{"compound": "monoclinic (P21/c) HfO2 with N on 1.56% of the anion sites and F on 1.56% of the anion sites", "system": "variable-cell relaxation to zero stress, Hf32O62NF supercell", "method": "r2SCAN+rVV10", "average effective coordination number of F": 2.9, "average bond length of F [Å]": 2.205}
{"compound": "Cu(111) (clean surface)", "system": "reaction Ta(NMe2)5 → C10H29N5Ta* + H* (by C-H scission; Ta(NMe2)5 = pentakis(dimethylamido)tantalum) at a full inhibitor layer of butanethiol (bound by BuSH → C4H9S* + ½ H2; 6.1 per nm²), 1.48 nm² periodic slab, gas held at 10 Pa", "method": "transition-state theory on rev-vdW-DF2//r2SCAN+rVV10", "remark": "not checked against measurements; a surface atom is drawn up, over an unknown barrier; from a constrained structure, not a true saddle; the final products' energy is unknown; with estimated vibrations", "log10 of the site-normalized net reaction rate in s⁻¹ at 150 °C, with competing channels neglected": -58.0, "log10 of the site-normalized net reaction rate in s⁻¹ at 250 °C, with competing channels neglected": -47.2, "log10 of the site-normalized net reaction rate in s⁻¹ at 350 °C, with competing channels neglected": -39.9}
{"compound": "InGaZnO4 (amorphous, low density, 5.53 g/cm³)", "system": "In atom (bonded to 6 O; 3.89 Å from the defect) at an O vacancy holding one H (charge -1; as H on metal; the missing O was bonded to 2 In and 1 Zn; nearest metals Zn at 1.7 Å, In at 1.7 Å, In at 2.3 Å, Zn at 3.2 Å and In at 3.3 Å)", "method": "r²SCAN", "remark": "not checked against measurements; a learned potential made the glass; metals trap two of the electrons, and in HSE06 such forms are almost never as stable as charge +1; without the cell's charged background, about 0.2 eV higher per unit of positive charge; with the core hole its sign may differ", "In 1s binding energy shift in the initial-state approximation, relative to the In mean in the pristine film [eV]": -0.45, "initial-state In 1s core-level binding energy shift relative to the same atom in the defect-free structure [eV]": -0.05}
{"compound": "a-SiO2 slab with 4.1 surface OH per nm²", "system": "reaction O-H* + Hf(MeCp)2Me(OMe) → O-Hf(MeCp)2(OMe)* + CH4 (Hf(MeCp)2Me(OMe) = methoxo(methyl)bis(methylcyclopentadienyl)hafnium) at a full inhibitor layer of trimethoxy(propyl)silane (bound by Si(nPr)(OMe)3 + H* → SiC5H13O2* + CH4O; 2.8 per nm²), less one molecule per cell,, cell footprint 1.45 nm²", "method": "ωB97M-V//r2SCAN+rVV10", "remark": "not checked against measurements; a spectator ligand has slipped on or left its metal; one patch of a glass that a learned potential made; the slab has a lower form", "reaction energy to the adsorbed products, relative to the separated reactants [eV]": -1.75}
{"compound": "the gas-phase dissociation Ru(C2H4)(CO)4 → Ru(CO)4 + C2H4", "method": "r2SCAN-D4//ωB97X-D3(BJ)", "remark": "not checked against measurements", "energy required to break the bond at T = 0 K [eV]": 1.25}
{"compound": "amorphous In-Ga-Zn oxide (In:Ga:Zn = 5:1:6)", "system": "Zn atom (bonded to 4 O; 2.64 Å from the defect) at an O vacancy (charge 0; the missing O was bonded to 2 In and 2 Zn; nearest metals In at 1.4 Å, Zn at 2.2 Å, Zn at 2.6 Å, Zn at 2.6 Å and In at 2.7 Å)", "method": "LAK on r2SCAN geometries", "remark": "such values missed their lab check; a learned potential made the glass", "⁶⁷Zn quadrupole coupling constant (C_Q) [MHz]": 20.2}
{"compound": "Si(111), with one H on each top Si atom", "system": "O atom (in C5H9O2; bonded to H and C; donating an H bond to O) of reacted acetylacetone (enol) (turned into C5H9O2 (with H from the slab, on Si)), coverage 0.87 per nm²", "method": "HSE06 ΔSCF on r2SCAN+rVV10 geometries", "remark": "not checked against measurements; other products may be lower", "core-level O 1s binding-energy shift (relative to O bonded to H and C in gaseous Hacac) [eV]": -1.33}
{"compound": "GaN", "system": "Ga-site Ag", "method": "DD-RSH-CAM", "shortest Ag–N bond length, q = -2 [Å]": 2.22, "magnitude of the Ag displacement from its lattice site for defect charge -2 [Å]": 0.12}
{"compound": "PtAl2", "space_group": "Fm-3m", "system": "(331) surface, outer planes as cut: Al/Pt/Al/Al at depths of 0.0/0.3/0.7/1.4 Å", "method": "RPBE//rev-vdW-DF2", "remark": "not checked against measurements", "E_surf [J/m²]": 1.22}
{"compound": "hydroxylated monoclinic ZrO2(-111) facet bearing 4.5 bridging OH groups per square nanometer", "system": "reaction O-H* + RuCp2 → O-Ru(C5H5)* + CpH (RuCp2 = bis(cyclopentadienyl)ruthenium), 1.33 nm² periodic slab, gas held at 10 Pa", "method": "transition-state theory on rev-vdW-DF2//r2SCAN+rVV10", "remark": "this method missed its lab check on sticking probabilities", "k_B T² d ln k/dT for the reaction from the adsorbed state at 250 °C [eV]": 1.82, "log k (base 10, k in s⁻¹) for the surface reaction from the adsorbed state at 250 °C": -5.3, "log10 of the back-reaction rate constant in s⁻¹ at 250 °C": 7.8, "log10 of the reaction probability at 250 °C": -16.2}
{"compound": "a Ge dangling bond (backed by two Si and one Ge) near the interface of SiO2 on relaxed Si0.25Ge0.75(001)", "system": "1.4 Å into the Si0.25Ge0.75 from interface 1, total charge +1, reaction: Ge-H + H in a bond of the channel → bare Ge + H2", "method": "HISS + transition-state theory with a kT/h prefactor", "remark": "one path at one site in one model; the same calculation in HSE06 missed its lab check", "log10 k_−1 (k_−1 in s⁻¹, reverse step, ZPE-corrected) at 125 °C": 1.5, "log10 k_−1 (k_−1 in s⁻¹, reverse step, ZPE-corrected) at 400 °C": 6.4}
{"compound": "gas-phase dissociative ionization e⁻ + GaMe3(NMe3) → GaMe3 + NMe3⁺ + 2 e⁻", "method": "r2SCAN-D4//ωB97X-D3(BJ)", "remark": "not checked against measurements", "thermochemical threshold at 0 K [eV]": 8.34}
{"compound": "CHNH on Al/Rh-terminated RhAl(110)", "method": "r2SCAN+rVV10//rev-vdW-DF2", "remark": "the same calculation in rev-vdW-DF2 missed its lab check", "E_f [CH4(g)/NH3(g)/H2(g) reference] [eV]": 1.38}
{"compound": "bimolecular gas-phase abstraction step SiCl3 + MoO2Cl2 → SiCl4 + MoO2Cl", "method": "CCSD(T)//ωB97X-D3(BJ)", "remark": "the same calculation in ωB97M-V missed its lab check on activation energies; its basis overbinds saddles with such heavy atoms, so the barrier is probably too low", "enthalpy of the doublet transition state relative to the separated reactants at 298 K [kJ/mol]": -3.9}
{"compound": "the gas-phase reaction Ca(OEt)2 → CaH(OEt) + MeCHO", "method": "ωB97M(2)//PBE0-D3(BJ)", "remark": "not checked against measurements", "reaction enthalpy at 298 K [kJ/mol]": 223.0}
{"compound": "gas-phase reaction WO2H2 → WO2H + H", "method": "PBE0-D3(BJ)", "R(W-H_LG) in the reactant, LG = leaving group [Å]": 1.724, "total Wiberg-Mayer bond order to the leaving ligand": 0.79, "relaxed bond force constant k_relaxed for the bond that dissociates [N/m]": 232, "sum of Bader atomic charges over the leaving ligand in the reactant [e]": -0.39, "D_e (frozen fragment geometries) [kJ/mol]": 345}
{"compound": "gas-phase reaction [GeEt2]2 → 2 GeEt2", "method": "a collision-limit estimate on ωB97M-V//PBE0-D3(BJ)", "remark": "not checked against measurements; unsure, as CCSD(T) disagrees", "log10 k_∞ (s⁻¹), upper bound, 200 °C": 4.6, "log10 k_∞ (s⁻¹), upper bound, 300 °C": 7.3, "log10 k_∞ (s⁻¹), upper bound, 400 °C": 9.2}
{"compound": "W(110) (clean surface)", "system": "reaction HfCp(NMe2)3 → C11H22HfN3* + H* (by C-H scission; HfCp(NMe2)3 = (cyclopentadienyl)tris(dimethylamido)hafnium) at a full inhibitor layer of trimethoxy(propyl)silane (bound by Si(nPr)(OMe)3 → SiC5H13O2* + CH2O* + ½ H2; 2.0 per nm²), less one molecule per cell,, cell footprint 1.48 nm²", "method": "r2SCAN+rVV10", "remark": "the reference layer relaxed to a lower form", "r‡(C–H) for the reacting atoms [Å]": 1.61, "r‡(H–W) for the reacting atoms [Å]": 1.83, "r‡(C–W) for the reacting atoms [Å]": 2.13}
{"compound": "AsH2⁺ + AsH2⁻ channel in electron-impact dissociation of gas-phase As2H4", "system": "parent molecule: diarsane", "method": "r2SCAN-D4//ωB97X-D3(BJ)", "remark": "not checked against measurements", "thermochemical threshold at 0 K [eV]": 10.50}
{"compound": "barium-doped Hf0.5Zr0.5O2, antipolar orthorhombic phase (Pbca), 3.12% of cation sites doped, 1.56% of oxygen sites vacant as compensation", "system": "no applied stress, one SQS realization with cell contents Zr16Hf15BaO63", "method": "HSE06 on r2SCAN+rVV10 geometries", "remark": "not checked against measurements", "highest occupied state relative to that of the ferroelectric Pca2_1 phase (anion alignment) [eV]": -0.09, "conduction band edge relative to that of the polar Pca21 phase, with levels aligned at the anions [eV]": 0.06}
{"compound": "dissociation of adsorbed SiCl3F into SiCl2F* and Cl* on Si-terminated CoSi2(111)", "method": "RPBE//rev-vdW-DF2", "E_TS − E(gas-phase reactant) [eV]": 1.56}
{"compound": "amorphous In-Ga oxide (In:Ga = 1:2)", "system": "H atom (neighbours Ga at 1.67 Å (which has 4 O), Ga at 1.83 Å (5 O); nearest O at 2.29 and 2.42 Å; H at 2.23 Å) at an O vacancy holding two H (charge 0; as two H on metals; the missing O was bonded to 4 Ga; nearest metals Ga at 1.6 Å, Ga at 2.1 Å, Ga at 2.3 Å, Ga at 2.3 Å and Ga at 3.2 Å)", "method": "LAK on r2SCAN geometries", "remark": "such values missed their lab check, which had only other elements; a learned potential made the glass", "²H QCC (C_Q) [MHz]": 0.076, "EFG asymmetry parameter η": 0.08}
{"compound": "O vacancy with added N near the amorphous HfO2/amorphous InGaZn4O7 interface", "system": "distance from interface 1 into the amorphous InGaZn4O7: 1.8 Å", "method": "TASK", "remark": "one site in one model; includes a wider rearrangement of the stack; the same calculation in HSE06 missed its lab check", "E_t − E_v (+3/-1), a-InGaZn4O7 [eV]": 1.20}
{"compound": "a-Ta2O5 slab with 4.7 surface OH per nm²", "system": "HfCl4 adsorbed on a full inhibitor layer of acetic acid (bound by AcOH + OH* → C2H3O2* + H2O; 3.9 per nm²), 1.27 nm² periodic slab, gas held at 10 Pa", "method": "transition-state theory on HSE06-D3(BJ)//r2SCAN+rVV10", "remark": "not checked against measurements; one patch of a glass that a learned potential made; the slab has a lower form; with estimated vibrations", "log₁₀ of the equilibrium fractional surface coverage of the undissociated molecule at 250 °C, reactions excluded": 0.0}